* 4H-SiC (space group P6₃mc, no. 186), N_C–F_C pair, 4H polytype, charge -1, spin 1/2, on the hexagonal site of C and the quasi-cubic site of C, about C1 symmetry, nucleus: C with 4 Si at 1.85 to 1.92 Å, 3.68 Å from the atom with the most spin: PBEsol on HSE06 geometries A_iso(¹³C) 18.8 MHz, ¹³C anisotropic hyperfine parameter b (A∥ = a + 2b) 1.92 MHz, net unpaired spin inside the atomic Voronoi polyhedron 0.022 electrons
* Si, N_Si–C_Si pair, charge 0, spin 1/2, about C3v symmetry, nucleus: C with 3 Si at 1.90 Å, part of the defect and with the most spin: DD-PBE0 on HSE06 geometries (remark: sensitive to the k-mesh; rough, as it's sensitive to the k-mesh) A_iso(¹³C) 42.6 MHz, ¹³C anisotropic hyperfine parameter b (A∥ = a + 2b) 35.5 MHz
* cubic C (space group Fd3̄m, no. 227), Nᵢ defect, charge 0, spin 1/2, about C2v symmetry, nucleus: C with 4 C at 1.56 to 1.60 Å, 2.54 Å from the atom with the most spin, mean of 2 alike: r2SCAN on HSE06 geometries (remark: in a test radical the isotropic part was over 25% off the all-electron value) A_iso(¹³C) 10.2 MHz, ¹³C anisotropic hyperfine parameter b (A∥ = a + 2b) 0.94 MHz